{"compound": "L12 Al3Sc(111) / 7 atomic planes of N-terminated rock-salt TaN(111) / L12 Al3Sc(111) junction", "system": "bottom/middle/top, surface cell ratio 4:13:4, ε_max = 2.1%, in-plane rotation of close-packed rows between adjacent crystals 14° (lower interface), 14° (upper interface), leads co-oriented", "method": "DFT (r2SCAN)", "remark": "this method missed its lab check; an idealized interface", "work of adhesion between the lower Al3Sc and the TaN [J m⁻²]": 1.63}
{"compound": "AlN(0001) with 75% of the surface Al atoms terminated by NH2 and 25% by NH3, after adsorption of 1.0 HCl/nm²", "system": "surface unit cell of 1.00 nm²", "method": "r²SCAN+rVV10", "remark": "a rebuilt layer, which a real surface needn't reach; the polar slab has an unscreened field", "VBM of the upper half of the slab vs. vacuum [eV]": -5.71, "conduction band minimum of the slab's upper half relative to vacuum [eV]": -1.31}
{"compound": "gaseous Mo(NCMe)2", "system": "name: bis(acetonitrile)molybdenum", "method": "PBE0-D3(BJ)//ωB97X-D3(BJ)", "remark": "the singlet is spin-contaminated, so the true gap is probably about twice this", "Eel(S = 0) − Eel(S = 1) [eV]": 0.33}
{"compound": "added Ni atom in a-GeSe", "system": "q = -1 e, Fermi level in mid-gap, arithmetic mean over the global-minimum sites of the cells", "method": "HSE06 on r²SCAN geometries", "remark": "not checked against measurements; a learned potential made the glass", "dissolution energy with respect to a free Ni atom [eV]": -3.44}
{"compound": "4H-SiC", "space_group": "P63mc", "system": "C on Si's site next to C on Si's site, 4H polytype, charge +1, spin 1/2, on the quasi-cubic site of Si and the quasi-cubic site of Si, about C1 symmetry, nucleus: C with 3 C at 1.52 to 1.53 Å, part of the defect, 2.73 Å from the atom with the most spin", "method": "DD-PBE0 on HSE06 geometries", "isotropic ¹³C hyperfine coupling constant [MHz]": 9.18, "dipolar part of the ¹³C hyperfine interaction, (A∥ − A_iso)/2 [MHz]": -1.58, "N↑ − N↓ in the atom's Voronoi cell [electrons]": -0.003}
{"compound": "gallium phosphide", "system": "defect pair of a Si substitutional on Ga and a Ga monovacancy, most stable geometry for each charge state", "method": "hybrid DFT (HSE06)", "remark": "not checked against measurements", "lowest principal value of the elastic dipole tensor for q = -1, EF = E_VBM (positive = expansive) [eV]": -12.7, "middle principal elastic dipole moment at charge -1, Fermi level at VBM (sign convention: positive expands the crystal) [eV]": -7.0, "largest principal value of the elastic dipole tensor in charge state -1 with the Fermi level at the VBM (positive for lattice expansion) [eV]": -5.5}
{"compound": "isolated Pt adatom on Pt(111) with 0.25 ML Cl", "method": "DFT (PBEsol)", "remark": "not checked against measurements; the adatom is metastable, as it's lower once it enters or rearranges the surface; it may sink or react before it hops; the clean slab's structure differs between functionals; the added element's arrangement is assumed", "lowest hopping diffusion barrier [eV]": 0.724}
{"compound": "bare Ti(0001)", "system": "ordered monolayer of the phosphonic acid C12H27O3P (R-PO(OH)2 → RPO3H* + ½ H2, R = dodecyl), 3.37 molecules per nm², 1 per cell", "method": "BEEF-vdW on rev-vdW-DF2 geometries", "remark": "not checked against measurements; r2SCAN+rVV10's magnetism here may be an artefact; without spin, though the layer may be magnetic", "SAM formation energy per molecule vs the unfunctionalized surface and gas-phase precursor (negative if exothermic) [eV]": -4.25}